First-principles data

| formula | symmetry | functional | remark | highest zone-center phonon frequency [cm⁻¹] |
|---|---|---|---|---|
| tetragonal Ir8Nb | I4/mmm, no. 139 | DFT (PBEsol) | without LO-TO splitting | 237 |
| orthorhombic BiSc5 | Cmmm, no. 65 | MACE-MPA-0 (machine-learned potential) | without LO-TO splitting | 203 |
| Ba2CN2I2 | C2/m | PET-OMAD-S (machine-learned potential) | without LO-TO splitting | 1941 |
| tetragonal Fe3Ti2Zr | P4/mmm, no. 123 | DFT (PBEsol) | without LO-TO splitting | 364 |
| orthorhombic Al5NiCo2Ru2 | Amm2, no. 38 | DFT (PBEsol) | without LO-TO splitting | 403 |
| tetragonal ordered In0.4Ga0.6As0.8Sb0.2 | I-4m2, no. 119 | PET-MAD-S 1.6+D3(BJ) (machine-learned potential) | without LO-TO splitting | 262 |
| BSi2As | I-42d | DFT (PBEsol) | without LO-TO splitting | 743 |
| tetragonal ordered Mg0.6Hg0.4Se | I-4m2, no. 119 | PET-OMAD-S (machine-learned potential) | without LO-TO splitting | 304 |